Calculated properties

With G0W0@ωB97X-D3(BJ)//ωB97X-D3(BJ), we obtain for gaseous SiF2(NEt2) (name: (diethylamido)difluorosilicon) (remark: not checked against measurements) an IE of occupied level 19, numbered from the top with degenerate levels merged of 17.4 eV, an IE of occupied level 20, numbered from the top with degenerate levels merged of 17.5 eV, an IE of occupied level 21, numbered from the top with degenerate levels merged of 18.6 eV, an IE of occupied level 22, numbered from the top with degenerate levels merged of 20.1 eV, an IE of occupied level 23, numbered from the top with degenerate levels merged of 21.3 eV and an IE of occupied level 24, numbered from the top with degenerate levels merged of 23.5 eV. Calculations on gaseous SiMe2(NEt2) (name: (diethylamido)dimethylsilicon) with G0W0@ωB97X-D3(BJ)//ωB97X-D3(BJ) (remark: not checked against measurements) yield an IE of occupied level 19, numbered from the top with degenerate levels merged of 22.0 eV, an IE of occupied level 20, numbered from the top with degenerate levels merged of 22.5 eV, an IE of occupied level 21, numbered from the top with degenerate levels merged of 23.0 eV, an IE of occupied level 22, numbered from the top with degenerate levels merged of 24.3 eV and an IE of occupied level 23, numbered from the top with degenerate levels merged of 27.6 eV. Calculations on gaseous Hf(EtCp) (name: (ethylcyclopentadienyl)hafnium) with G0W0@ωB97X-D3(BJ)//ωB97X-D3(BJ) (remark: not checked against measurements) yield an IE of occupied level 19, numbered from the top with degenerate levels merged of 27.2 eV. With G0W0@ωB97X-D3(BJ)//ωB97X-D3(BJ), we obtain for gaseous TeO2Cl (name: chlorodioxotellurium) (remark: not checked against measurements) an IE of occupied level 19, numbered from the top with degenerate levels merged of 30.3 eV and an IE of occupied level 20, numbered from the top with degenerate levels merged of 31.7 eV. With G0W0@ωB97X-D3(BJ)//ωB97X-D3(BJ), we obtain for gaseous TaCl4(Me-amd) (name: tetrachloro(N,N'-dimethylacetamidinato)tantalum) (remark: not checked against measurements) an IE of occupied level 19, numbered from the top with degenerate levels merged of 22.1 eV, an IE of occupied level 20, numbered from the top with degenerate levels merged of 24.0 eV, an IE of occupied level 21, numbered from the top with degenerate levels merged of 24.0 eV, an IE of occupied level 22, numbered from the top with degenerate levels merged of 24.6 eV, an IE of occupied level 23, numbered from the top with degenerate levels merged of 24.7 eV and an IE of occupied level 24, numbered from the top with degenerate levels merged of 27.6 eV. Calculations on gaseous Mo(CO)2(PF3) (name: dicarbonyl(trifluorophosphine)molybdenum) with G0W0@ωB97X-D3(BJ)//ωB97X-D3(BJ) (remark: not checked against measurements) yield an IE of occupied level 19, numbered from the top with degenerate levels merged of 39.1 eV. Calculations on gaseous Mo(MeCp) (name: (methylcyclopentadienyl)molybdenum) with G0W0@ωB97X-D3(BJ)//ωB97X-D3(BJ) (remark: not checked against measurements) yield an IE of occupied level 19, numbered from the top with degenerate levels merged of 21.1 eV, an IE of occupied level 20, numbered from the top with degenerate levels merged of 22.1 eV, an IE of occupied level 21, numbered from the top with degenerate levels merged of 23.6 eV and an IE of occupied level 22, numbered from the top with degenerate levels merged of 26.6 eV. With G0W0@ωB97X-D3(BJ)//ωB97X-D3(BJ), we obtain for gaseous Cu(acac)(C2H4) (name: (acetylacetonato)(ethylene)copper) (remark: not checked against measurements) an IE of occupied level 19, numbered from the top with degenerate levels merged of 16.5 eV, an IE of occupied level 20, numbered from the top with degenerate levels merged of 17.2 eV, an IE of occupied level 21, numbered from the top with degenerate levels merged of 18.9 eV, an IE of occupied level 22, numbered from the top with degenerate levels merged of 19.9 eV, an IE of occupied level 23, numbered from the top with degenerate levels merged of 22.2 eV and an IE of occupied level 24, numbered from the top with degenerate levels merged of 23.6 eV.